Formula, Symmetry, System, Theory, Remark, Result
the gas-phase dissociative electron attachment e⁻ + CrO2(OH)2 → CrO2(OH)⁻ + OH, -, -, ωB97M-V//ωB97X-D3(BJ), "not checked against measurements; unsure, as CCSD(T) disagrees; the double hybrid and the other functionals disagree", thermochemical reaction threshold ΔE(0 K) 0.40 eV
(01-12) facet of InF3, -, "reaction In* + 3 F* + HI(g) → In vacancy + InF2I(g) + HF(g) at a top In atom (originally bonded to 6 F), lateral cell area of 1.17 nm²", HSE06-D3(BJ)//r2SCAN+rVV10, r2SCAN+rVV10 missed its lab check on which materials etch, overall reaction energy per atom removed 3.71 eV
InGaZnO4, "P2/m, #10", "rhodium on the gallium site (Rh(Ga)), ordered cations, spin moment of 2 μB in the 0 charge state and 1 μB in the -1 charge state", HISS, this method missed its lab check, ε(−/0) − Ev 3.32 eV; Ec − ε(−/0) 0.72 eV
V_O in amorphous In-Ga-Zn-O (In:Ga:Zn = 3:1:2 at. ratio), -, model 3 (168 atoms/cell), HSE06 (relaxed in HSE06) + transition-state theory with r2SCAN prefactors, a learned potential made the glass; not checked against measurements; corrected for the glass's own relaxation, "log10 D (cm²/s) at 100 °C, EF at the CBM, with trapping in charge state 0 -20.5; log10 D (cm²/s) at 200 °C, EF at the CBM, with trapping in charge state 0 -16.4; log10 D (cm²/s) at 400 °C, EF at the CBM, with trapping in charge state 0 -11.9"
methylated amorphous SiO2 with 2.8 × 10¹⁴ Si-CH3/cm² and 1.4 × 10¹⁴ OH/cm² (SiOCH model), -, "reaction Ru(chd)(CO)3 → Ru(chd)(CO)2* + CO (Ru(chd)(CO)3 = tricarbonyl(1,3-cyclohexadiene)ruthenium) at a full inhibitor layer of acetic acid (bound by AcOH + OH* → C2H3O2* + H2O; 0.7 per nm²), 1.45 nm² surface unit cell, gas-phase pressure of 10 Pa", transition-state theory on r2SCAN+rVV10, not checked against measurements; one patch of a glass that a learned potential made; the slab may have a lower form; with estimated vibrations, "Ea,des of the gaseous product at 250 °C (Arrhenius) 0.20 eV; log10 of the frequency factor for desorption of the gaseous product in s⁻¹ at 250 °C 14.7; lg(k_des/s⁻¹) for gaseous product desorption, T = 250 °C 12.7"
isolated neutral Cd–Hg atom pair, -, "lowest electronic state found, relative to the separated-atom limit", scalar-relativistic CCSD(T), not checked against measurements, pair interaction energy at an interatomic distance of 1.5 Å 41.63 eV; pair interaction energy at an interatomic distance of 1.6 Å 27.51 eV; pair interaction energy at an interatomic distance of 1.8 Å 12.10 eV; pair interaction energy at an interatomic distance of 2 Å 5.373 eV; pair interaction energy at an interatomic distance of 2.2 Å 2.406 eV; pair interaction energy at an interatomic distance of 2.4 Å 1.084 eV
β-ZrF4(100) with one added ZrF4 unit, -, "reaction Zr(PMe3)* + 4 F* → ZrF4(PMe3)(g) at the added Zr atom (originally bonded to 6 F), 1.54 nm² cell", r2SCAN+rVV10, not checked against measurements; a state may be metastable, energy to desorb the etch product 2.62 eV
Pt(111) with one Pt atom 4.6 Å below the surface replaced by Sb, -, -, r2SCAN+rVV10 on rescaled rev-vdW-DF2 geometries, the same calculation in rev-vdW-DF2 missed its lab check on pure metals, "substitution energy of Sb for Pt (Sb referenced to gas-phase SbH3 minus 3/2 H2, Pt to solid Pt) -2.14 eV"
a-HfO2-coated a-SiO2, -, Hf atom (bonded to 6 O at 2.01 to 2.81 Å; 2.0 Å from the defect's centre; 4.8 Å into the amorphous HfO2 from the interface) at an O vacancy (charge 0; 5.5 Å into the amorphous HfO2 from the interface) in a stack, PBEsol ΔSCF on HSE06 geometries, atoms' shifts narrowly missed their lab check; one small model of the interface; the frozen core made Hf's shifts 21% too large in test molecules, Hf 4f core-level shift (CLS) referenced to the same atom in the defect-free cell -0.61 eV; contribution of initial-state effects to the hafnium 4f XPS shift compared with the same atom without the defect -0.12 eV; contribution of final-state screening to the hafnium 4f XPS shift compared with the same atom without the defect -0.49 eV
BCl3 adsorbed on bare Rh(111), -, "coverage 1.01 per nm², intact", vdW-DF2, "the same calculation in r2SCAN+rVV10 missed its lab check; at best metastable, as a reacted form is lower in r2SCAN+rVV10", adsorption energy E_ads (negative = exothermic) -0.64 eV
monoclinic HfO2, P21/c, "Ti on Hf's site next to interstitial O, in its lowest form at each charge", DFT-r2SCAN, the supercell may bias an open shell's anisotropy; not checked against measurements, "lowest principal elastic dipole moment at charge +1 and EF = Ev (positive sign: defect expands the lattice) -7.2 eV; middle eigenvalue of the elastic dipole tensor, charge state +1, EF at the valence band maximum (positive for lattice expansion) 5.2 eV; P1 in the +1 charge state for EF = Ev (elastic dipole principal values ordered P1 ≥ P2 ≥ P3, positive for dilatation of the crystal) 7.2 eV"
dissociation of adsorbed cyclo[C(C(CH3)2)CHCHC(CH3)CHCH] into cyclo[C(C(CH2)(CH3))CHCHC(CH3)CHCH]* and H* on Ru(0001), -, -, harmonic transition-state theory on rev-vdW-DF2, this method missed its lab check on barriers, base-10 logarithm of the forward reaction rate constant in s⁻¹ at 200 °C 7.5; base-10 logarithm of the forward reaction rate constant in s⁻¹ at 300 °C 8.5; base-10 logarithm of the forward reaction rate constant in s⁻¹ at 400 °C 9.2; base-10 logarithm of the per-site reverse rate constant in s⁻¹ at 300 °C and unit coverages 3.2
cubic GaAs, -, "fluorine on the arsenic site (F(As)), charge +1, spin 1/2, about Cs symmetry, nucleus: As with 4 Ga at 2.45 Å, 6.19 Å from the atom with the most spin, mean of 2 alike", PBEsol on HSE06 geometries, this charge is never the stable one, Voronoi spin population of the atom 0.017 electrons
a-TiO2 with a surface OH coverage of 4.1 per nm², -, "reaction [C6H6N]* + MoCl5 → Cl* + [C6H6N]MoCl4 at a full inhibitor layer of aniline (bound by aniline + OH* → C6H6N* + H2O; 2.7 per nm²), lateral cell area: 1.46 nm²", optB88-vdW//r2SCAN+rVV10, "not checked against measurements; from a constrained structure, not a true saddle; one patch of a glass that a learned potential made; the products lie above the transition state", TS energy relative to separated reactants -1.47 eV
MoOCl4 adsorbed on the bare (111) facet of Ir, -, "undissociated, 0.98 molecules/nm²", r2SCAN+rVV10, "partly dissociated, with a bond stretched by over 18%; at best metastable, as a reacted form is lower in r2SCAN+rVV10", "Q_Bader(adsorbate), net -0.67 e; change in work function on adsorption (ΔΦ) 0.22 eV"
the gas-phase dissociation AsCl2(NEtMe)⁻ → AsCl(NEtMe)⁻ + Cl, -, -, ωB97M-V//ωB97X-D3(BJ), not checked against measurements, ΔE_diss(0 K) 3.22 eV
V_O in a-Ga-Zn-O (Ga:Zn = 1:5), -, -, DFT-HSE06, a learned potential made the glass; not checked against measurements; the RPA puts such levels lower in energy, "standard deviation among samples of the (+2/0) adiabatic transition level, each charge's most stable site 0.14 eV"
amorphous In-Ga oxide (In:Ga = 1:2), -, "Ga atom (bonded to 4 O; 3.51 Å from the defect) at interstitial H (charge +1; as a hydroxyl; nearest metals Ga at 2.4 Å, In at 2.5 Å, Ga at 2.6 Å, In at 2.7 Å and Ga at 2.8 Å)", LAK on r2SCAN geometries, such values missed their lab check; a learned potential made the glass, ⁷¹Ga C_Q -20.8 MHz
"Ti-site Cl at the coherently matched interface of TiSi2(001) (C54 structure) with SiO2(0001) (α-quartz, O termination)", -, "one solute atom per 0.59 nm², matched at 1:1 surface cells, rotated by 0.1°, SiO2 strained by -2.9% and -3.4%, with a the shortest axis and c the longest", DFT-r2SCAN, "not checked against measurements; an idealized interface, with no sites tried inside the SiO2; may not be fully relaxed; the solute relaxes over 1 Å off that site", "E_seg at the most stable segregation site, relative to a substitutional site in bulk TiSi2 (negative if bound) -4.29 eV"
Pt2Al3, "P-3m1, #164", aluminum-on-platinum antisite (Al(Pt)), r2SCAN + dilute-defect thermodynamics with r2SCAN vibrations, not checked against measurements, log10 of the equilibrium defect concentration per lattice site at 400 °C in the stoichiometric crystal -13.4; log₁₀ of the thermal-equilibrium defect concentration per lattice site at 400 °C for an 0.2 at.% Al excess -2.7; log₁₀ of the thermal-equilibrium defect concentration per lattice site at 400 °C for an 0.2 at.% Pt excess -27.1
the aqueous cleavage of the Si-Cl bond of SiH3-Cl by F⁻, -, "3 further explicit waters, etchant at 1 mol/L, associative path", ωB97M-V/C-PCM//B3LYP-D4, "this method missed its lab check; rough, as its top isn't a saddle", Gibbs energy of activation at 25 °C taken as the largest increase from the reactants or any preceding minimum 32.3 kJ mol⁻¹; lg(k/s⁻¹) per bond from Eyring theory at 25 °C and c(etchant) = 1 mol/L 7.1
wurtzite Al0.67Sc0.33N with La on 16.7% of the cation sites, -, "(0001) film at -2% biaxial strain, one quasi-random Al24Sc16La8N48 cell, single domain", r2SCAN+rVV10, not checked against measurements, C11 210 GPa; C12 130 GPa; C13 117 GPa; C33 221 GPa; C44 60 GPa
a-InGaZnO (In:Ga:Zn = 4:2:3), -, "O atom (bonded to 3 In and 1 Zn; 3.63 Å from the defect) at interstitial H (charge -1; as H on metal; nearest metals In at 1.9 Å, Ga at 2.0 Å, Ga at 2.1 Å, Ga at 2.8 Å and Zn at 3.4 Å)", DFT-r2SCAN, such values missed their lab check; a learned potential made the glass; usually not the lowest form at this charge, ¹⁷O quadrupolar coupling constant C_Q 1.34 MHz; electric-field-gradient (EFG) asymmetry η 0.51
[Ce(C2O4)(OH)(H2O)4] dissolved in water, -, "capped trigonal prismatic, doublet, ligand bound by 2 carboxyl O; ligand, in any protonation state: oxalate", ωB97M-V/SMD//B3LYP-D4 with 12 explicit outer waters, -, total intrinsic atomic orbital (IAO) charge on the outer waters 0.03 e